* a-InGaZnO4 model prepared by cooling at 3 K/ps, Zn atom (neighbours O at 1.90, 1.92, 1.95 and 2.12 Å; nearest metal Zn at 2.82 Å; 2.53 Å from the defect) at interstitial H (charge +1; as a hydroxyl; nearest metals Zn at 2.4 Å, Zn at 2.5 Å, In at 2.6 Å, Ga at 2.9 Å and In at 3.0 Å): HSE06 ΔSCF on r2SCAN geometries (remark: not checked against measurements; a learned potential made the glass; includes a lasting rearrangement of the glass; without the cell's charged background, about 0.2 eV higher per unit of positive charge) Zn 2p XPS binding energy shift vs. the mean over Zn atoms in the defect-free film 0.31 eV
* O1 Zn1, Te atom occupying an O lattice site (TeO), charge 0, atom: Zn with 3 O at 1.96 Å and 1 Te at 2.47 Å, 2.5 Å from the defect: PBEsol ΔSCF on r2SCAN geometries (remark: such values missed their lab check, which had only other elements) ΔBE(Zn 2p) vs. defect-free bulk 0.23 eV
* amorphous InGaZnO_x (In/Ga/Zn molar ratio 2/1/2), Zn atom (neighbours O at 1.93, 1.97 and 2.01 Å; H at 1.62 Å; nearest metal Zn at 3.00 Å; 1.62 Å from the defect) at interstitial H (charge -1; as H on metal; nearest metals Zn at 1.6 Å, In at 2.1 Å, Zn at 2.5 Å, Ga at 2.5 Å and Zn at 3.2 Å): r2SCAN ΔSCF (remark: not checked against measurements; a learned potential made the glass; usually not the lowest form at this charge; includes a lasting rearrangement of the glass; without the cell's charged background, about 0.2 eV higher per unit of positive charge) Zn 2p XPS binding energy shift vs. the mean over Zn atoms in the defect-free film -0.31 eV